DFT results

Task: estimate the HSE result for ordered PbGe0.5Si4.5 in P3m1.
Answer: volume 23.0 Å³ per atom

Task: estimate the GGA-PBEsol result for SiN2 in Pa-3 (-2% uniaxial strain along [111]).
Answer: lowest optical phonon at the zone centre (negative if imaginary) 405.0 cm⁻¹, mean electronic relative permittivity 5.540, long-wavelength refractive index (mean over directions) 2.354 and birefringence (extraordinary less ordinary index) -0.028

Q: What does r2SCAN+rVV10 give for hcp Fe in P63/mmc (+1.5% biaxial strain in the (11-20) plane)?
A: The density of states within about 0.2 eV of the Fermi level is 1.209 states/eV per atom, the mean Fermi velocity is 3.717 10⁵ m/s, the energy relative to the unstrained cell is 9.229 meV/atom and the mean in-plane stress, positive in tension is 9.726 GPa.

Q: What does r²SCAN give for ZnBi2SnO6 in R3?
A: The lowest optical phonon at the zone centre (negative if imaginary) is 79.55 cm⁻¹, the mean electronic relative permittivity is 5.367, the long-wavelength refractive index (mean over directions) is 2.317 and the birefringence (extraordinary less ordinary index) is -0.073.